Calculated properties

- chalcostibite copper antimony disulfide (Pnma): r2SCAN+rVV10 (remark: the highest polar mode's) TO phonon frequency at Γ 346 cm^-1
- pyrophanite (manganese titanate) (R-3): revPBE+D3 (remark: D3 may have made this false; the highest polar mode's) TO phonon frequency at Γ 638 cm^-1
- wulfenite (PbMoO4) (I41/a): PBE+U (remark: the highest polar mode's) TO phonon frequency at Γ 743 cm^-1
- silver molybdate (Fd-3m): BLYP (remark: the highest polar mode's) TO phonon frequency at Γ 732 cm^-1
- scheelite calcium tungstate: B3LYP (remark: the highest polar mode's) TO phonon frequency at Γ 789 cm^-1
- cubic strontium chloride: MS2 TO phonon frequency at Γ 142 cm^-1 [lab value: zone-centre TO phonon 141 cm⁻¹ (fluorite, F1u mode, infrared)]
- sodium trititanate (P2_1/m): r2SCAN+D4 (remark: the highest polar mode's) TO phonon frequency at Γ 915 cm^-1
- potassium hexafluoroyttrate (P2_1/c): PBE0 (remark: the highest polar mode's) TO phonon frequency at Γ 407 cm^-1
- BiCu3S3 (P212121): r2SCANh (remark: the highest polar mode's) TO phonon frequency at Γ 345 cm^-1
- zinc-blende GaSb (F-43m): revPBE TO phonon frequency at Γ 205 cm^-1 [lab value: zone-centre TO phonon 28.3 meV, or 228 cm⁻¹ (zincblende, inelastic neutron scattering)]
- rock-salt potassium bromide: revPBE TO phonon frequency at Γ 84.0 cm^-1 [lab value: zone-centre TO phonon 116 cm⁻¹ (single crystal)]
- cubic aluminum antimonide: LDA TO phonon frequency at Γ 316 cm^-1 [lab value: zone-centre TO phonon 318.9 cm⁻¹ (298 K, Raman scattering)]
- geikielite (magnesium titanate) (R-3): r2SCAN+D3 (remark: the highest polar mode's) TO phonon frequency at Γ 720 cm^-1
- potassium chromate (Pnma): LDA (remark: the highest polar mode's) TO phonon frequency at Γ 987 cm^-1
- tantalum(V) nitride (Cmcm): revPBE+D3 (remark: the highest polar mode's) TO phonon frequency at Γ 850 cm^-1
- arcanite (potassium sulfate): PBE+D3 (remark: the highest polar mode's) TO phonon frequency at Γ 1119 cm^-1
- delafossite CuInO2 (R-3m): HSE06 (remark: the highest polar mode's) TO phonon frequency at Γ 611 cm^-1
- zinc-blende gallium nitride: PBE+D3 TO phonon frequency at Γ 533 cm^-1 [lab value: zone-centre TO phonon 555 cm⁻¹ (zincblende, 298 K, Raman)]
- xenotime YPO4 (I41/amd): r2SCAN (remark: the highest polar mode's) TO phonon frequency at Γ 1055 cm^-1
- Ba2CuTeO6 (C2/m): revPBE+D3 (remark: the highest polar mode's) TO phonon frequency at Γ 642 cm^-1
- B1 lithium fluoride: PBE TO phonon frequency at Γ 266 cm^-1 [lab value: zone-centre TO phonon 307 cm⁻¹ (cubic)]
- HgCl (I4/mmm): PBE (remark: the highest polar mode's) TO phonon frequency at Γ 240 cm^-1
- roquesite (copper indium sulfide): r2SCAN+D3 (remark: the highest polar mode's) TO phonon frequency at Γ 326 cm^-1
- erbium phosphate (I4_1/amd): PBE+D3 (remark: the highest polar mode's) TO phonon frequency at Γ 1032 cm^-1
- 1T-zirconium diselenide: r2SCAN+rVV10 (remark: the highest polar mode's) TO phonon frequency at Γ 252 cm^-1
- olivine lithium nickel phosphate: PBE (remark: the highest polar mode's) TO phonon frequency at Γ 1070 cm^-1
- rock-salt RbBr (Fm-3m): AM05 TO phonon frequency at Γ 74.1 cm^-1 [lab value: zone-centre TO phonon 92.5 cm⁻¹ (NaCl type, infrared absorption)]
- scheelite SrWO4 (I41/a): LDA (remark: the highest polar mode's) TO phonon frequency at Γ 808 cm^-1
- AlN (F-43m): PBEsol TO phonon frequency at Γ 649 cm^-1 [lab value: zone-centre TO phonon 655 cm⁻¹ (zincblende)]
- fluorite calcium fluoride: vdW-DF2 TO phonon frequency at Γ 245 cm^-1 [lab value: zone-centre TO phonon 257 cm⁻¹ (fluorite)]
- rock-salt sodium fluoride (Fm-3m): BEEF-vdW TO phonon frequency at Γ 224 cm^-1 [lab value: zone-centre TO phonon 247 cm⁻¹ (infrared absorption)]
- scheelite-type strontium molybdate: BLYP (remark: the highest polar mode's) TO phonon frequency at Γ 772 cm^-1